Simulation summary

Compound; Case; Theory; Remark; Mixing energy relative to isostructural GeSe and GeS sheets [meV/atom]
ordered GeSe0.75S0.25; nanosheet; LDA+SOC; doubtful: it includes the strain energy of another functional's geometry; 3.694
ordered GeSe0.5S0.5; nanosheet; HSEsol; doubtful: it includes the strain energy of another functional's geometry; 12.51
ordered GeSe0.25S0.75; nanosheet; WC; doubtful: it includes the strain energy of another functional's geometry; 7.067